Computed values

[HSE06@PBE] GaS, two-dimensional crystal: EA = 3.4 eV